Relaxed structures from a DFT study of MgCp2 adsorbed on aminated monoclinic HfO2(001), with 3.8 bridging NH2 and 3.8 bridging OH per nm²

They can include metastable forms and reference structures, such as a clean host or a free molecule. Learned potentials proposed many of the starting structures, and made any amorphous part.

A slab (C10H34Hf32MgN8O64), relaxed in r2SCAN+rVV10 with the first 40 atoms held:
149
Lattice="10.179 0 0 0 10.3684 0 0 0 33" pbc="T T F"
H 4.284 1.05 5.001
H 9.373 1.047 5
H 4.287 6.232 5
H 9.374 6.232 5.001
H 3.098 2.048 5.49
H 8.188 2.046 5.488
H 3.101 7.231 5.486
H 8.187 7.23 5.488
N 3.767 1.36 5.815
N 8.857 1.359 5.814
N 3.769 6.543 5.813
N 8.856 6.543 5.814
O 4.429 3.962 6.258
O 9.518 3.962 6.258
O 4.428 9.146 6.258
O 9.518 9.146 6.258
H 0.518 0.019 6.366
H 5.608 0.019 6.365
H 0.519 5.203 6.365
H 5.607 5.203 6.369
O 1.145 0.739 6.639
O 6.234 0.739 6.64
O 1.146 5.925 6.638
O 6.234 5.923 6.642
Hf 2.993 4.974 7.156
Hf 8.082 4.974 7.157
Hf 2.992 10.159 7.157
Hf 8.082 10.158 7.157
Hf 5.071 2.413 7.383
Hf 10.161 2.412 7.382
Hf 5.071 7.597 7.383
Hf 10.16 7.596 7.383
O 1.775 3.385 7.637
O 6.864 3.384 7.637
O 1.775 8.568 7.637
O 6.864 8.569 7.637
O 3.574 1.24 8.471
O 8.664 1.239 8.471
O 3.574 6.424 8.47
O 8.663 6.423 8.471
O 4.038 3.899 8.776
O 9.131 3.896 8.772
O 4.037 9.082 8.775
O 9.129 9.08 8.772
O 0.784 1.688 9.325
O 5.869 1.695 9.332
O 0.786 6.871 9.325
O 5.866 6.881 9.333
Hf 2.462 2.778 9.657
Hf 7.553 2.779 9.656
Hf 2.465 7.959 9.659
Hf 7.554 7.96 9.655
Hf 4.697 0.223 10.109
Hf 9.785 0.223 10.107
Hf 4.697 5.408 10.114
Hf 9.792 5.405 10.108
O 1.323 4.299 10.376
O 6.415 4.314 10.355
O 1.316 9.478 10.37
O 6.413 9.489 10.361
O 3.128 1.336 11.042
O 8.216 1.333 11.045
O 8.223 6.517 11.041
O 3.122 6.519 11.069
O 3.625 3.845 11.333
O 8.717 3.839 11.325
O 3.623 9.021 11.333
O 8.715 9.024 11.327
O 0.343 0.872 12.005
O 5.421 0.858 12.018
O 5.423 6.045 12.022
O 0.349 6.059 12.01
Hf 2.061 4.954 12.284
Hf 7.151 4.952 12.262
Hf 2.057 10.135 12.261
Hf 7.143 10.13 12.263
Hf 4.295 2.412 12.714
Hf 9.376 2.398 12.715
Hf 4.28 7.578 12.735
Hf 9.381 7.585 12.715
O 6.009 3.439 12.992
O 0.898 3.463 13.025
O 5.977 8.641 13.017
O 0.891 8.665 13.049
O 2.71 1.283 13.598
O 7.799 1.271 13.604
O 7.809 6.464 13.597
O 2.686 6.46 13.678
O 8.288 3.942 13.893
O 3.204 3.957 13.91
O 3.178 9.124 13.903
O 8.274 9.119 13.897
O 4.956 1.837 14.747
O 10.045 1.81 14.741
O 4.947 7.011 14.743
O 10.073 6.989 14.727
Hf 1.675 2.752 14.966
Hf 6.781 2.751 14.966
Hf 6.76 7.947 14.976
Hf 1.673 7.964 14.995
Hf 3.744 0.231 15.204
Hf 8.83 0.204 15.228
Hf 8.839 5.398 15.223
Hf 3.767 5.401 15.276
O 5.635 4.462 15.583
O 0.529 4.438 15.674
O 0.515 9.634 15.693
O 5.596 9.655 15.654
H 6.25 5.183 15.898
H 1.137 10.359 15.982
H 6.218 10.367 15.96
O 2.293 1.215 16.121
O 7.399 1.228 16.129
H 1.121 5.125 16.054
O 7.38 6.399 16.094
O 2.349 6.442 16.265
N 2.974 3.777 16.538
N 8.053 3.828 16.547
N 2.971 9.036 16.556
N 8.012 9.019 16.561
H 3.668 3.086 16.803
H 8.707 3.133 16.888
H 3.73 8.448 16.895
H 9.912 6.924 16.991
H 8.627 8.328 16.974
H 7.472 9.387 17.337
H 2.474 3.99 17.396
H 7.555 4.176 17.361
H 2.513 9.432 17.37
H 5.656 7.615 17.58
H 5.217 4.97 17.775
C 0.025 6.874 18.028
Mg 2.347 6.726 18.303
C 5.016 7.127 18.3
C 4.785 5.739 18.393
H 0.01 4.691 18.492
H 0.258 9.036 18.517
C 0.201 5.706 18.811
C 0.33 8.002 18.828
C 4.356 7.76 19.376
C 3.985 5.505 19.54
H 4.367 8.818 19.599
H 3.682 4.54 19.921
C 0.571 6.126 20.11
C 0.651 7.527 20.119
C 3.751 6.753 20.164
H 0.788 5.473 20.942
H 0.938 8.142 20.96
H 3.214 6.909 21.085
